Calculated properties

| Formula | Symmetry | Case | Theory | Remark | Result |
|---|---|---|---|---|---|
| ruthenium | P63/mmc | pair of substitutional molybdenum (replacing ruthenium) and interstitial hydrogen atoms, 96-site supercell, 1.99 Å apart, sharing 4 host neighbours, H beside 5 Ru | RPBE on rescaled r2SCAN geometries | not checked against measurements | binding energy (positive if they attract) 0.041 eV |
| Ni(111) (clean surface) | - | ordered monolayer of the carboxylic acid C7H5F9O2 (R-COOH → RCOO* + ½ H2, R = 1H,1H,2H,2H-perfluorohexyl), 2.75 molecules per nm², 1 per cell | BEEF-vdW on rev-vdW-DF2 geometries | this kind of calculation missed its lab check; such changes were mostly too negative | change in work function on coating -0.35 eV |
| amorphous phase of Hf2Si2O5N2 | - | one triplet O2 molecule, at one cell's bottleneck, in a ring of 6 Si, 4 N and 2 O atoms, centred 2.14 Å from the nearest atom of the undisturbed glass, closest contact O to O 2.30 Å | PBE0-D3(BJ) on r2SCAN+rVV10 geometries | not checked against measurements; a learned potential made the glass; the search can miss sites where the gas takes an electron or reacts; for the intact gas, which may also react with the glass | barrier to permeation (highest point of the easiest path through the glass, relative to the free gas) 1.97 eV; barrier to diffusion (highest point of the easiest path through the glass, relative to the lowest site) 1.77 eV |
| an O vacancy near the interface of Al2O3 on In-terminated InP(001) | - | 1.1 Å into the amorphous Al2O3 from interface 1, the upper cation-terminated (001) face of InP against Al2O3, total charge +1, reaction: H in the O vacancy → the vacancy + H on a nearby anion | HISS + transition-state theory with a kT/h prefactor | one path at one site in one model; not checked against measurements | log10 of the zero-point-corrected forward rate per second (at 125 °C) -0.3; log10 of the zero-point-corrected forward rate per second (at 400 °C) 5.3 |
| (100) ScF3 at the fivefold site | - | top Sc atom (originally bonded to 5 F) carrying 3 tfac (the surface has 3 F fewer; tfac = trifluoroacetylacetonate), 1.62 nm² cell | r2SCAN+rVV10 | a state may be metastable; crowded by its periodic images; includes a rearrangement of the surface | Bader charge of the Sc atom 2.30 e; total Bader charge of the ligands -2.17 e; outward displacement of the Sc atom 1.20 Å; length of the Sc atom's shortest bond to the surface 2.07 Å; number of the Sc atom's remaining bonds to the surface 4 |
| perovskite BaZrO3 with 1 La for Ba and 1 N for O in 8 formula units | - | lowest arrangement found, stress-free, space group P1 | DFT (PBEsol) | not checked against measurements | lowest zone-center optical phonon (40-atom cell, no LO-TO splitting) 38 cm-1; highest zone-center optical phonon (40-atom cell, no LO-TO splitting) 800 cm-1 |
| β-silicon carbide | - | yttrium substituting for silicon, neutral, 1 unpaired electron, 1e20 defects/cm³ | HSE06 (partly with r2SCAN force constants) + T-matrix and Boltzmann transport | the same calculation in r2SCAN missed its lab check; leaves out scattering by the defect's spin or reorientation; from a small supercell, whose images affect the defect strongly | mean phonon-defect scattering rate from the force-constant change alone (2 THz) 0.76 ns⁻¹; mean phonon-defect scattering rate from the force-constant change alone (3 THz) 5.3 ns⁻¹; mean phonon-defect scattering rate from the force-constant change alone (4 THz) 35 ns⁻¹; mean phonon-defect scattering rate from the force-constant change alone (6 THz) 240 ns⁻¹; mean phonon-defect scattering rate from the force-constant change alone (8 THz) 140 ns⁻¹; mean phonon-defect scattering rate from the force-constant change alone (12 THz) 56 ns⁻¹ |
| Ga monomer on Cu(111) | - | - | r2SCAN+rVV10 | - | distance to the nearest Cu atom (at the easiest hop's saddle) 2.40 Å; height above the clean surface's outermost atom (at the easiest hop's saddle) 1.97 Å; Bader charge (at the easiest hop's saddle) 0.32 e; magnitude of its Hirshfeld spin moment (at the easiest hop's saddle) 0.00 μB |
| amorphous SiO2 slab with 2.1 –OSiMe3/nm² and 2.1 OH/nm² on its surface | - | O atom (in O2; bonded to O, and to C of the surface) of reacted O2 (turned into CH3O2 (with CH3 from the slab, on Si)), coverage 0.69 per nm² | HSE06 ΔSCF on r2SCAN+rVV10 geometries | its lab check passed, but had no case like this; one small patch, and a learned potential made the glass; the surface is metastable, as it has a lower form; other products may be lower; less sure, as electrons probably drifted into a level that the hole pulls down | core-level O 1s binding energy (from the vacuum level of the adsorbate-free surface, calibrated to one measured line) 538.63 eV; core-level O 1s binding-energy shift (relative to the substrate's own line) 1.09 eV |
| amorphous phase of La2Si2O7 | - | reaction La-O + H2 → La-H + H-O of one molecule with one La-O bond, lowest found in a search over such bonds | rev-vdW-DF2 on r2SCAN+rVV10 geometries | barely checked against measurements; a learned potential made the glass; probably about 0.2 eV too low, to judge by coupled cluster on molecules; the search is unsure in glasses with a metal; the attacked bond doesn't fully break | transition-state energy (relative to the free gas and the empty glass) 0.42 eV |
| clean Si(001)-2×1 | - | band of the antisymmetric Si-C stretch of C bonded to four Si (mixed with the bend of SiH bonded to C and two Si; skeletal bend at C bonded to four Si; one mode per cell) at the reacting site after the step SiH2Cl2(g) → SiHCl2* + H* (at the two atoms of one dimer (bare Si and bare C)), 2.4 nm² cell | rev-vdW-DF2 | the product may have lower forms | mean length of the stretching bonds 1.972 Å |
| P substituted at the Ru position in non-crystalline Ru72B28 | - | mean over sites | r2SCAN meta-GGA | not checked against measurements; a learned potential made the glass; some hops end in hardly any well; only 2 sites gave a value; sites were chosen for an easy hop of the host's atom | barrier to hop into a neighbouring Ru vacancy 0.96 eV |